Computed values

## GaN, complex of interstitial beryllium and substitutional aluminum on the gallium site, charge +2, Cs symmetry, local vibrational mode: the 4th highest of 10 found about its light atoms, mostly of atoms other than the defect's Be and Al
r2SCAN results
remark: further local modes may be missing; may lie within the host's longitudinal optical band
mode kinetic energy fraction on N at 1.85 Å from the defect's Al: 0.35
mode kinetic energy fraction on N at 1.83 Å from the defect's Al: 0.08
mode kinetic energy fraction on the defect Al: 0.08
fractional contribution to the mode kinetic energy from a N atom in the neighbourhood of the defect: 0.07
mode kinetic energy fraction on N at 1.68 Å from the defect's Be: 0.02
mode kinetic energy fraction on the defect Be: 0.02

## ZnO, complex of substitutional magnesium on the zinc site and substitutional aluminum on the zinc site, charge +1, Cs symmetry, local vibrational mode: the 7th highest of 9, in a phonon gap
r2SCAN results
mode kinetic energy fraction on the defect Mg: 0.34
fractional contribution to the mode kinetic energy from a Zn atom in the neighbourhood of the defect: 0.07
mode kinetic energy fraction on O at 1.96 Å from the defect's Mg: 0.07
fraction of the mode's kinetic energy on an O atom 1.95 Å from the defect's Mg (larger fraction of 2 such atoms): 0.04
mode kinetic energy fraction on O at 1.79 Å from the defect's Al: 0.04
fraction of the mode's kinetic energy on an O atom 1.95 Å from the defect's Mg (smaller fraction of 2 such atoms): 0.03

## HfO₂ [No. 29], complex of substitutional magnesium on the hafnium site and substitutional carbon on the oxygen site, charge +2, at a 3-fold site of O, C1 symmetry, local vibrational mode: the highest of 3, mainly a stretch of O-C
r2SCAN results
mode kinetic energy fraction on the defect C: 0.61
mode kinetic energy fraction on O at 1.30 Å from the defect's C: 0.33
mode kinetic energy fraction on O at 1.32 Å from the defect's C: 0.05